DFT results

HISS gives the YSiO(11-20) surface [No. 166] (3.8 Å film) a calculated band gap of 0.85 eV.

DFT (LDA) predicts that the Fe2Pt3(100) surface [No. 43] (9.2 Å film) has a density of states N(E) averaged over approximately EF ± 0.2 eV of 0.961 states/eV per atom, a spin polarization near EF of -55.21 % and a highest spin moment of any atom of 3.068 Bohr magnetons.

DFT-PBEsol predicts that SrCu2Sn [No. 194] has a lattice parameter along the a axis of 4.413 Å, a c of 10.51 Å, a ρ of 6.246 g/cm3, a mean nearest-neighbour (NN) spacing of 2.708 Å and a shortest interatomic distance of 2.587 Å.

r2SCAN+rVV10+SOC predicts that Sn substituting for Cu (site 2 of 2) in famatinite Cu3SbS4 [I-42m] (1 in 12) (remark: doubtful: it includes the strain energy of another functional's geometry) has a substitutional energy of 1.33 eV.

DFT-HSE06 predicts that the NbNiAs(001) surface [No. 62] (7.2 Å film) (remark: doubtful: it includes the strain energy of another functional's geometry) has a γ_surf of 1.99 J m⁻².

r2SCAN+D4 gives the ordered Cd0.6Zn0.4S(100) surface [No. 5] (4.5 Å film) an electron affinity (EA) of 3.97 eV.

OFR2 predicts that gallium-site zinc (ZnGa) in ScAuGa [No. 189] (11.1% Zn) has a density of states N(E) averaged over approximately EF ± 0.4 eV of 0.342 states/eV per atom.

DFT-r2SCAN predicts that palladium-site copper (CuPd) (13-fold site) in Pd3Ge [No. 140] (1 in 24) has a substitutional energy of 0.47 eV.

N12-SX predicts that the Cd2HgS3(010) surface [No. 36] (10.8 Å film) has a calculated Eg (direct) of 2.083 eV.

DFT-PBEsol gives hafnium-site zirconium (ZrHf) (3-fold site) in Hf5Co2Sb [No. 69] (1 in 20) (remark: doubtful: it relaxed to a cell whose proportions differ from the given one's by over 8%) a density of states N(E) averaged over approximately EF ± 0.4 eV of 1.071 states/eV per atom.

r2SCAN+rVV10 gives Ta3V2Ni [Cmmm] (remark: doubtful: it includes the strain energy of another functional's geometry) a V5Ni–Ta5Ni mixing energy (Cmmm endmembers as reference) of -22.36 meV/atom.

HSE03 gives Nb2V2C3 [C2/m] a density of states N(E) averaged over approximately EF ± 0.2 eV of 0.419 states/eV per atom.

DFT (LDA) gives a neutral scandium vacancy (VSc) in ScZr3N [No. 221] (35-atom cell) a density of states N(E) averaged over approximately EF ± 0.4 eV of 0.907 states/eV per atom.

DFT-HSE06 gives Re substituting for Bi (site 1 of 2) in rhombohedral BaBiO3 [R-3] (1 in 6) (remark: doubtful) a calculated largest Eg near the Fermi energy of 1.996 eV and a calculated energy gap between occupied and unoccupied states of 1.996 eV.

r2SCAN+D3(BJ) gives neutral antisite silver on the palladium sublattice (AgPd) (12-fold site) in Pd5Ag2Te [No. 107] (32-atom cell) a density of states N(E) averaged over approximately EF ± 0.4 eV of 0.409 states/eV per atom.

DFT-r2SCAN predicts that the BaSn2Te3(110) surface [No. 26] (12.3 Å film) has an electron affinity (EA) of 4.08 eV.